CuSi2P3 in Cc, (110) face, P-terminated, with Si and P beneath, from the bulk band edges | DFT-r2SCAN | electron affinity χ: 4.81 eV